[r²SCAN] Li5GeAs3 (C2/c, No. 15): shear modulus G = 26 GPa, Young's modulus E = 63 GPa
[r²SCAN] TiSn2O6 (Cmmm): bulk modulus = 216 GPa
[r²SCAN] Th3AsN3 (R3m), neutral N vacancy, N-rich: energy of formation = 3.80 eV
[HSE06] ZnMnGe2O6 (R3): maximum magnetic moment on an individual atom = 4.17 μ_B, spontaneous magnetization = 0.00 T, energy of the lowest non-ferromagnetic order relative to the ferromagnetic state = -2 meV per magnetic atom
[r²SCAN] BaTi5O11 (P21/c, No. 14), (011)-oriented surface: VBM depth below vacuum = 7.37 eV
[r²SCAN+rVV10] Ge3TeSe2 (Cmc21, No. 36): magnetic moment = 0.00 μ_B/atom
[r²SCAN] AgCrSe2 (R3m, No. 160), (10-17)-oriented surface: surface energy = 0.54 J m-2
[r²SCAN+rVV10] CuAlGeS4 (I-4, No. 82), neutral V_S center: change in net spin moment caused by a single vacancy = 0.00 μ_B
[r²SCAN] Y2Al3Si (Pmm2): volume per atom = 21.1 Å3/atom
[the study of a defect (r²SCAN+rVV10, against HSE06's band edges)] BiSbS3 (Pnma, No. 62), Hf_Bi center: formation energy of the defect with the Fermi level at mid-gap, under growth conditions that favour it = 0.38 eV
[derived from HSE06, and from the study of doping limits (r²SCAN, against HSE06's band edges)] pyrochlore Sc2Si2O7: energy difference between the n-type and p-type doping limits = 3.42 eV
[HSE06] Ba4SbAsO (I4mm): computed smallest direct gap = 1.20 eV